Simulation summary

r2SCAN gives O interstitial defect in the vicinity of the monoclinic ZrO2(001)/a-SiO2 interface (site in a-SiO2 at 4.1 Å from interface no. 1, coordinated by 2 Si in the 0 state and by 2 Si in the -2 state) (remark: one site in one model; includes a wider rearrangement of the stack; the defect moves or rebonds away from this site; not converged with the cell's size; its depth differs with its charge; the same calculation in HSE06 missed its lab check) an ε(0/-2) − E_VBM (monoclinic ZrO2) of 1.95 eV.